Task: estimate the OFR2 result for PbSiSn [Imm2].
Answer: density of states within about 0.2 eV of the Fermi level 0.185 states/eV per atom

Task: estimate the r2SCAN meta-GGA result for C2Ge5Pb [Pmm2].
Answer: formation energy 0.5 eV per atom

Q: What does r2SCAN meta-GGA give for I2Rb [I4/mmm]?
A: The calculated smallest direct gap is 1.891 eV.

Q: What does PET-OMat-S (machine-learned potential) give for MgO4Sc2 [R3m] (remark: without LO-TO splitting)?
A: The highest zone-center phonon is 652 cm⁻¹.

Task: estimate the DFT (PBEsol) result for CdLaZn [P63/mmc].
Answer: density of states within about 0.4 eV of the Fermi level 0.741 states/eV per atom, shear modulus (Hill average) 28.32 GPa, Young's modulus (Hill average) 72.47 GPa, highest zone-centre vibration of the computed cell 155.5 cm⁻¹, Poisson's ratio (Hill average) 0.280 and longitudinal speed of sound in a polycrystal 3.517 km/s

Task: estimate the r2SCAN meta-GGA result for Mg2PbS2Se2Sn [Cm].
Answer: volume 23 Å³ per atom

Q: What does Stillinger-Weber (force field) give for ordered Cd0.2Hg0.4Zn0.4S [I-4m2]?
A: The elastic constant C44 is 22.61 GPa, the Poisson's ratio (Hill average) is 0.346, the longitudinal speed of sound in a polycrystal is 4.261 km/s, the transverse speed of sound in a polycrystal is 2.066 km/s and the elastic Debye temperature is 243.8 K.

Q: What does HLE17 give for GaN6Sc2Y3 [P4/mmm] (using the Y3Sc2InN6 cell parameters)?
A: The calculated band gap is 0.8 eV.

Task: estimate the PET-OMAD-S (machine-learned potential) result for ordered K0.5Na0.5CN [C2/c].
Answer: highest zone-centre vibration of the computed cell 2105 cm⁻¹

Q: What does DFT (PBEsol) give for Ti4Ta4SiGe3 [Amm2] (+2.4% biaxial strain in the (100) plane, other dimensions held)?
A: The lowest optical phonon at the zone centre (negative if imaginary) is -47.54 cm⁻¹.

Q: What does HSE06 hybrid DFT give for Mo2Si3Ti [Amm2] (uniaxial [010] strain of +1.5%, laterally clamped)?
A: The density of states within about 0.2 eV of the Fermi level is 0.079 states/eV per atom, the energy relative to the unstrained cell is 3.732 meV/atom and the uniaxial stress, positive in tension is 5.563 GPa.

Task: estimate the MVS result for Pd2Si3 [P63/mmc] (+2.4% uniaxial strain along [0001], other dimensions held).
Answer: density of states within about 0.2 eV of the Fermi level 0.252 states/eV per atom

Task: estimate the HSE06 hybrid DFT result for Ge3PbSe2Te2 [Cm].
Answer: calculated smallest direct gap 1.046 eV

Task: estimate the DFT (PBEsol) result for eta-AuSn4 [Ccce] (uniaxial [100] strain of +1.6%, laterally clamped) (remark: without LO-TO splitting).
Answer: highest zone-center phonon 134 cm⁻¹

Task: estimate the PET-OMAD-S (machine-learned potential) result for MgPtCuIn [F-43m].
Answer: lowest optical phonon at the zone centre (negative if imaginary) 81.80 cm⁻¹

Q: What does PBEsol0 give for AuBO2 [C2/c]?
A: The calculated smallest direct gap is 3.801 eV.